First-principles data

Task: estimate the r2SCAN+rVV10 result for Er on In's site in zinc-blende InAs in F-43m.
Answer: distance from the Er atom to its nearest neighbour, As (charge 0) 2.72 Å and displacement of the Er atom from the lattice site (charge 0) 0.12 Å